Calculated properties

| formula | space group | method | energy of mixing ΔE_mix (reference states: Rb2TeSe2 and Rb2SSe2, both in space group Cmc21) [meV/atom] |
|---|---|---|---|
| monoclinic ordered Rb2Te0.5S0.5Se2 | Cm | HSE06 | 2.124 |